MnIr2Sn [Fm-3m] / MACE-MPA-0 (machine-learned potential) (remark: doubtful: the cell is unstable against strain in DFT) / elastic constant C11 153.1 GPa / elastic constant C12 227.5 GPa / elastic constant C44 101.0 GPa
Rh2CuNiAl2 [Cmmm] / PET-OMat-S (machine-learned potential) / volume 16 Å³/atom